Computed values

crystal, system, functional, remark, core-level C 1s binding-energy shift (relative to C bonded to 3 H and C in gaseous butanal) [eV]
a-SiO2 (4.1 Si-CH3/nm²), "C atom (in C4H8O; bonded to 3 H and C) of reacted butanal (turned into C5H11O (with CH3 from the slab, on Si)), adsorption density 0.69 nm⁻²", PBEsol ΔSCF on r2SCAN+rVV10 geometries, "not checked against measurements; one small patch, and a learned potential made the glass; other products may be lower", -1.09